DFT results

Al2 Ca3 Si4 (P6̄2m, hexagonal) by r2SCAN -> E_f -0.4 eV atom⁻¹
Mg1 S2 (R3̄m, rhombohedral) by r2SCAN -> E_f -1.0 eV atom⁻¹